Computed values

Crystal; Symmetry; Case; Theory; Remark; Result; observed
AlSiCN; P3m1; (11-20) in-plane biaxial strain of +3%; r2SCAN; without LO-TO splitting; top zone-centre optical mode 775 1/cm; -
NiPtF6; R-3; ε_biax = +1.5% in the (10-10) plane, all other strains zero; PBEsol; -; magnetic moment 0.25 μB per atom; unstrained NiPtF6 (LiSbF6 type, R-3): saturation moment per atom 0.136 μB (4.2 K, magnetization vs 1/H)
Mn3Co; Pm-3m; -; PBEsol; doubtful; incompressibility 310 GPa; -
Cs2RbInF4; P2/m; -; r2SCAN; -; mean atomic volume 24.3 Å³/atom; -
zinc blende BP; F-43m; (111) in-plane biaxial strain of -1.2%; r2SCAN; -; "lattice constant a 4.499 Å; D_calc 3.048 g/cm^3; average nearest-neighbor distance 1.944 Å; shortest bond length from B to its first coordination sphere 1.944 Å; maximum distance from B to its first-shell neighbors 1.961 Å; lattice strain perpendicular to the (111) planes 0.212 %"; "unstrained BP (F-43m): a = 4.538 Å; unstrained BP (sphalerite, F-43m): density 2.9 g/cm³ (low-temperature form)"
NaLi3B2F10; C2/m; -; r2SCAN; -; mean atomic volume 10.6 Å³/atom; -
BaMnWO6; P312; ε_[11-20] = +2%, uniaxial; PBEsol; -; magnetic moment 0.33 μB per atom; -
Co3In2B2; Cmmm; -; r2SCAN; -; E_form 0.05 eV atom⁻¹; -